Calculated properties

formula & symmetry & theory & distance from tungsten to the closest atom in its first coordination shell [Å] & maximum distance from W to its first-shell neighbors [Å] \\
\hline
tungsten(IV) oxydichloride (WOCl2) & C2/m, #12 & r2SCAN+rVV10 & 1.894 & 1.894 \\